Relaxed structures from a DFT study of the aqueous cleavage of the W-O bond of WO2(OH)-OWO2OH (a cluster model of WO3) by H2O2 (keeping its O-O bond); 3 further explicit waters

They can include metastable forms and fragments. Learned potentials proposed many of the starting structures.

An intermediate (10 H, 12 O and 2 W atoms, singlet), relaxed in B3LYP-D4 in a continuum of water:
24
pbc="F F F"
O -0.737 2.933 1.715
W 0.29 2.351 0.442
O 1.742 3.281 0.603
O -0.404 3.312 -1.081
O 0.919 0.725 1.418
W 0.831 -1.006 2.001
O 1.668 -1.163 3.492
O 1.91 -1.918 0.773
O -1.489 0.972 -0.113
O -1.066 -1.036 2.426
O -0.622 -2.318 1.812
O 1.176 1.101 -1.243
O -1.529 -1.663 -0.74
O 0.969 -1.545 -1.645
H -1.289 3.058 -1.388
H -2.175 1.001 0.572
H -1.436 0.019 -0.391
H -1.373 -2.102 0.125
H 1.102 0.113 -1.363
H 1.009 1.491 -2.116
H -2.36 -2.017 -1.091
H 1.618 -1.939 -0.188
H 1.242 -1.933 -2.49
H 0.001 -1.718 -1.53

An intermediate (10 H, 12 O and 2 W atoms, singlet), relaxed in B3LYP-D4 in a continuum of water:
24
pbc="F F F"
O 1.169 2.429 1.626
W -0.054 1.8 0.579
O 0.279 2.532 -0.974
O -1.51 2.876 1.223
O 0.793 0.07 0.124
W 1.048 -1.391 -0.982
O 1.392 -2.631 0.164
O 2.733 -1.317 -1.852
O 0.778 0.363 -2.625
O -0.846 -1.654 -1.39
O 0.046 -2.311 -2.383
O 0.585 -1.716 2.784
O -0.881 0.379 2.127
O -1.879 0.79 -0.516
H -2.359 2.86 0.75
H 0.569 1.234 -2.215
H 0.069 0.193 -3.266
H -1.23 0.786 2.935
H 0.088 -2.408 3.247
H 0.88 -2.13 1.947
H -0.333 -0.42 2.398
H 2.807 -0.794 -2.669
H -1.622 0.066 -1.123
H -2.523 0.393 0.093

An intermediate (10 H, 12 O and 2 W atoms, singlet), relaxed in B3LYP-D4 in a continuum of water:
24
pbc="F F F"
O 0.603 -1.162 3.236
W 1.188 -0.492 1.756
O 2.677 -1.478 1.082
O 2.086 0.927 2.227
O -0.171 0.484 0.792
W 0.245 2.368 -0.767
O -1.633 2.292 -0.711
O 0.463 3.748 -1.76
O 1.012 3.013 0.828
O 0.504 0.877 -2.004
O 1.721 1.17 -1.207
O 0.03 -2.154 0.701
O -0.728 -1.559 -1.751
O -2.54 -0.189 -0.206
H -2.134 1.451 -0.543
H -2.204 -0.833 -0.867
H 1.446 2.399 1.47
H 2.56 -2.4 0.8
H 0.307 -3.074 0.835
H -0.204 -2.04 -0.266
H -0.213 -0.737 -1.928
H -0.62 -2.128 -2.528
H -3.333 -0.57 0.201
H -1.064 0.087 0.607

An intermediate (10 H, 12 O and 2 W atoms, singlet), relaxed in B3LYP-D4 in a continuum of water:
24
pbc="F F F"
O -0.668 -1.262 2.833
W 0.516 -0.653 1.726
O 1.998 -1.801 2.147
O 1.093 0.841 2.423
O -0.752 0.339 0.498
W -0.769 2.42 -0.601
O -2.627 2.185 -0.297
O -0.862 3.967 -1.333
O 0.168 2.878 0.953
O -0.599 1.203 -2.139
O 0.719 1.597 -1.59
O -0.022 -2.317 0.291
O 1.875 -0.285 -0.08
O -0.493 -1.587 -2.174
H -3.036 1.343 -0.039
H -0.54 -0.603 -2.178
H 0.591 2.212 1.559
H 1.858 -2.761 2.169
H -0.78 -2.855 0.569
H -0.175 -2.071 -0.678
H 1.481 0.334 -0.749
H 2.198 -1.063 -0.561
H 0.212 -1.811 -2.8
H -1.385 -0.247 0.053

An intermediate (10 H, 12 O and 2 W atoms, singlet), relaxed in B3LYP-D4 in a continuum of water:
24
pbc="F F F"
O -1.529 2.107 -2.059
W -0.258 1.829 -0.899
O -0.389 3.145 0.221
O 1.216 1.996 -2.099
O -0.886 0.238 -0.126
W -1.59 -1.564 -0.351
O -2.716 -2.117 0.844
O -1.069 -2.858 -1.383
O 0.106 -2.008 0.892
O -3.576 0.253 -1.311
O -2.781 -0.87 -1.746
O 1.574 1.08 0.439
O 0.564 -0.061 2.689
O 2.287 -1.484 -0.458
H 2.123 2.074 -1.76
H 0.223 -1.368 1.647
H 0.964 -1.929 0.36
H 1.135 -0.232 3.456
H 1.261 0.748 1.321
H 2.251 1.751 0.623
H -0.227 0.377 3.045
H 2.155 -1.601 -1.412
H 2.193 -0.519 -0.302
H -3.032 1.01 -1.629

An intermediate (10 H, 12 O and 2 W atoms, singlet), relaxed in B3LYP-D4 in a continuum of water:
24
pbc="F F F"
O 2.768 1.188 -0.327
W 1.281 0.798 -1.169
O 0.745 2.3 -1.844
O 1.967 0.05 -2.815
O 0.16 0.712 0.412
W -0.161 -0.076 2.112
O -0.207 0.843 3.589
O -0.848 -1.66 2.299
O -2.131 0.762 1.647
O 1.689 -0.754 2.189
O 2.606 0.36 2.302
O -0.522 -0.392 -1.892
O 1.777 -1.43 -0.536
O -2.933 0.182 -0.809
H 2.386 -0.824 -2.77
H -2.489 0.54 0.737
H -3.386 0.92 -1.25
H 2.752 0.632 1.357
H -0.615 -0.47 -2.855
H -1.417 -0.174 -1.521
H 1.059 -2.056 -0.724
H 1.904 -1.458 0.438
H -2.833 0.574 2.292
H -3.551 -0.566 -0.861

An intermediate (10 H, 12 O and 2 W atoms, singlet), relaxed in B3LYP-D4 in a continuum of water:
24
pbc="F F F"
O -0.136 0.831 -2.501
W -0.157 -0.86 -2.07
O -1.556 -1.494 -2.871
O 1.157 -1.609 -3.263
O -0.919 -0.623 -0.277
W -1.083 0.303 1.334
O -1.49 -0.979 2.409
O 0.852 0.341 1.477
O -0.677 2.165 -0.139
O -0.909 1.853 2.643
O 0.364 2.195 3.207
O 1.775 -0.492 -0.853
O 0.182 -2.927 -1.047
O -2.825 1.057 1.139
H 2.091 -1.368 -3.157
H 0.056 2.725 0.163
H -0.433 1.87 -1.046
H 0.12 -2.922 -0.077
H 2.337 -1.273 -0.723
H 1.582 -0.136 0.059
H 1.023 -3.366 -1.262
H -2.914 1.929 0.717
H 1.21 1.041 2.066
H 0.349 1.74 4.071

An intermediate (10 H, 12 O and 2 W atoms, singlet), relaxed in B3LYP-D4 in a continuum of water:
24
pbc="F F F"
O 0.883 -1.231 -1.653
W -0.737 -0.551 -1.676
O -0.766 0.402 -3.124
O -1.774 -2.032 -2.353
O -0.449 0.806 -0.35
W 0.366 1.322 1.301
O -0.08 -0.117 2.214
O -0.719 2.548 1.853
O 1.927 1.889 2.282
O 2.237 -1.383 1.396
O 2.105 -0.272 0.495
O -2.879 0.133 -1.114
O -1.18 -1.771 0.301
O 1.488 2.507 -0.271
H -2.074 -2.734 -1.755
H 2.772 1.434 2.14
H 1.407 -1.299 1.921
H 1.759 -0.698 -0.345
H -2.95 0.628 -0.28
H -3.56 -0.559 -1.08
H -0.848 -1.3 1.102
H -0.753 -2.642 0.316
H 2.427 2.711 -0.125
H 1.396 2.211 -1.193

The products' complex (10 H, 12 O and 2 W atoms, singlet), relaxed in B3LYP-D4 in a continuum of water:
24
pbc="F F F"
O 3.742 1.499 0.946
W 2.043 1.221 0.758
O 1.474 0.118 2.148
O 1.744 0.424 -0.777
O 1.165 2.852 0.78
W -1.856 -1.602 0.512
O -3.233 -2.522 0.954
O -0.529 -2.833 0.151
O -2.232 -0.828 -1.126
O -0.973 -0.902 2.128
O -1.902 0.08 1.518
O -0.651 0.991 -2.055
O -1.298 2.527 0.176
O 1.907 -2.353 -0.459
H 0.254 0.773 -1.729
H -1.634 -0.111 -1.538
H -1.496 1.741 0.729
H 0.557 -0.29 2.117
H -1.202 2.15 -0.726
H -0.584 1.114 -3.014
H 0.459 -2.64 -0.067
H 0.158 2.813 0.536
H 1.937 -1.397 -0.688
H 2.15 -2.823 -1.272

The products' complex (10 H, 12 O and 2 W atoms, singlet), relaxed in B3LYP-D4 in a continuum of water:
24
pbc="F F F"
O 0.524 -0.744 -2.024
W 0.831 1.476 -1.649
O 1.058 3.063 -1.002
O -0.915 1.202 -0.53
O 1.617 0.534 0.259
W -1.372 -1.988 1.047
O -2.127 -3.514 1.384
O -2.295 -1.087 -0.137
O -1.638 -0.926 2.635
O 0.604 -1.722 1.273
O 0.248 -2.483 0.051
O -0.01 1.713 -3.144
O 2.623 1.153 -2.233
O -1.042 1.726 1.969
H -0.918 1.472 0.462
H -1.146 -1.168 3.439
H -0.176 1.956 2.341
H 0.461 -1.397 -1.279
H -0.2 -0.954 -2.635
H 1.197 -0.275 0.667
H 2.783 0.424 -2.854
H -1.434 0.356 -0.579
H -1.243 0.827 2.319
H 2.571 0.354 0.223

The reactants' complex (10 H, 12 O and 2 W atoms, singlet), relaxed in B3LYP-D4 in a continuum of water:
24
pbc="F F F"
O 1.223 -1.508 -1.943
W -0.197 -0.49 -1.883
O -0.192 0.344 -3.399
O -1.579 -1.76 -2.329
O 0.575 0.93 -0.764
W 1.022 1.49 0.956
O 1.593 3.128 0.943
O 2.436 0.536 1.314
O -0.065 1.088 2.473
O 1.857 -2.124 1.188
O 2.628 -2.611 0.075
O -1.182 2.532 0.586
O -0.59 -1.481 0.2
O -2.042 0.614 -1.137
H -1.783 -2.429 -1.656
H 0.256 0.402 3.081
H 2.191 -1.198 1.311
H 2.13 -2.252 -0.709
H -1.661 2.73 1.409
H -1.134 3.371 0.098
H -1.065 -0.939 0.851
H 0.26 -1.757 0.634
H -1.884 1.308 -0.45
H -2.796 0.076 -0.849
